ordered HfS0.4Se1.6 (space group P-3m1, trigonal), +3% biaxial (0001) strain at constant perpendicular cell length; PET-OMat-S+D3(BJ) (machine-learned potential); total energy per atom referenced to zero strain 19.18 meV per atom; average in-plane stress (tensile positive) 4.064 GPa
ordered WS0.25Se1.75 (space group P3m1, trigonal); PBE+D3(BJ); average volume per atom 19.5 Å³ per atom
Ta3Mo3N4 (space group P4mm, tetragonal), +1% strain along the [110] axis, no transverse cell relaxation; GGA-PBE; minimum optical phonon frequency ω_min at the Γ point (imaginary modes negative) 70.84 cm^-1
VReS4 (space group P-6m2, hexagonal), +1.5% (0001) biaxial strain; GGA-PBE; electronic density of states near the Fermi level (within about 0.2 eV) 0.922 states/eV per atom